Simulation summary

Calculations on AlYF$_{6}$ in Fm$\bar{3}$m with HSE06 yield an electron effective mass of 0.62 m_0.

Calculations on Ba$_{2}$TeCl$_{2}$ in P$\bar{3}$m1 with r²SCAN yield an electron effective mass of 0.63 m_0.

Calculations on PbPdCl$_{6}$ in R$\bar{3}$m with r²SCAN yield an electron effective mass of 0.38 m_0.

Calculations on K2MgCl2I2 in I4/mmm with TASK yield an electron effective mass of 0.58 m_0.

With vdW-DF3-opt1, we obtain for CdZnPbBeS$_{4}$ in I$\bar{4}$ an electron effective mass of 0.55 m_0.

Calculations on Pb3ZnSe4 in I-42m with r2SCAN+rVV10+SOC yield an electron effective mass of 0.51 m_0.

With PBEsol, we obtain for PbCdLi$_{2}$O$_{4}$ in I$\bar{4}$2m an electron effective mass of 0.20 m_0.

Calculations on CsHTe in P2$_{1}$/m with PBEsol (remark: doubtful) yield an electron effective mass of 0.67 m_0.

With r²SCAN, we obtain for InAsO$_{4}$ in I4$_{1}$/amd an electron effective mass of 0.25 m_0.

With MGGAC, we obtain for ScPO$_{4}$ in P2$_{1}$/c an electron effective mass of 1.52 m_0.

Calculations on ordered HfSnSe$_{1.5}$S$_{2.5}$ in Cm with HSE06+D3(BJ) (remark: doubtful) yield an electron effective mass of 0.50 m_0.

Calculations on ScCsS$_{2}$ in P6$_{3}$/mmc with r²SCAN yield an electron effective mass of 0.58 m_0.

With PBEsol, we obtain for Cs2Al2Se3S in Pm an electron effective mass of 0.32 m_0.

With r²SCAN, we obtain for AlSc$_{2}$YN$_{4}$ in R$\bar{3}$m an electron effective mass of 0.29 m_0.

Calculations on Sn$_{2}$CdI$_{6}$ in C2/m with TASK (remark: doubtful) yield an electron effective mass of 0.55 m_0.

Calculations on HfSe2I2 in C2/m with LDA yield an electron effective mass of 0.73 m_0.

With HLE17, we obtain for Al$_{4}$N$_{3}$P in I$\bar{4}$2m an electron effective mass of 0.29 m_0.

With LDA, we obtain for Cs3Rb5Te4 in Pm an electron effective mass of 0.23 m_0.

Calculations on Cs3VO4 in Imm2 with PBEsol yield an electron effective mass of 0.67 m_0.

With PBEsol, we obtain for PtSeO$_{4}$ in I$\bar{4}$ an electron effective mass of 0.68 m_0.

With r²SCAN, we obtain for Mg$_{3}$SrBaO$_{5}$ in Imm2 an electron effective mass of 0.49 m_0.

With r²SCAN, we obtain for NbMnSc$_{2}$O$_{7}$ in Cm (remark: doubtful) an electron effective mass of 6.27 m_0.

With r²SCAN, we obtain for LuBrI$_{2}$ in P2$_{1}$/m an electron effective mass of 0.87 m_0.

Calculations on ordered Sn$_{0.5}$Si$_{0.5}$S$_{0.5}$Se$_{1.5}$ in P3m1 with rVV10 yield an electron effective mass of 0.32 m_0.

With PBEsol+D3, we obtain for ordered HgBe$_{2}$S$_{1.5}$Se$_{1.5}$ in P3m1 an electron effective mass of 0.19 m_0.

With r2SCAN+D3(BJ), we obtain for CaMg$_{2}$I$_{6}$ in C2/m (remark: doubtful) an electron effective mass of 0.78 m_0.

With LDA, we obtain for Ca$_{4}$H$_{5}$F$_{3}$ in P$\bar{4}$3m an electron effective mass of 1.39 m_0.

Calculations on YInS2 in R3m with r²SCAN yield an electron effective mass of 0.58 m_0.

Calculations on ordered ZnSn$_{0.5}$Si$_{0.5}$P$_{2}$ in I$\bar{4}$ with r2SCAN+D3(BJ) yield an electron effective mass of 0.40 m_0.

Calculations on Bi$_{2}$K$_{2}$O$_{5}$ in P1 with EV93 yield an electron effective mass of 2.22 m_0.

Calculations on ScCuCl$_{4}$ in I$\bar{4}$ with PBEsol yield an electron effective mass of 2.14 m_0.

Calculations on Ti$_{2}$N$_{2}$O in Cmc2$_{1}$ with r²SCAN yield an electron effective mass of 0.92 m_0.